Ba3Sc4O9 (barium scandium oxide) [R-3, No. 148], biaxial ε∥ = -3%, (0001) plane
functional: PET-MAD-S 1.6+D3(BJ) (machine-learned potential)
energy relative to the unstrained cell: 25.55 meV/atom
mean in-plane stress, positive in tension: -9.648 GPa